Simulation summary

Crystal & Space group & System & Method & Result \\
\hline
rock-salt YP & - & - & AM05 & DOS within ~0.2 eV of E_F 0.116 states/eV per atom \\
NaGa₄ & #139 & +1% uniaxial strain parallel to [001] & AM05 & DOS within ~0.2 eV of E_F 0.200 states/eV per atom; ΔE vs. the undeformed cell 0.852 meV per atom; σ_uniaxial (tensile > 0) 1.085 GPa \\